Calculated properties

[DFT (PBEsol)] ordered Ta1.5Nb0.5S5 in Pmm2, orthorhombic: density of states within about 0.4 eV of the Fermi energy = 0.365 states/eV per atom
[MACE-MPA-0 (machine-learned potential)] AlGa2In2N5 in Imm2, orthorhombic, (001) in-plane biaxial strain of +2%: cell volume per atom = 13.2 Å³ per atom